Calculated properties

| Compound | System | Functional | Lithium vacancy migration energy [eV] |
|---|---|---|---|
| tetragonal BLiO$_2$ | ion: Li, by: vacancy, directions: 1 | r²SCAN (on a learned potential's structures, which DFT didn't relax again where its forces were small, with any size correction from that potential's own relaxations) | 0.27 |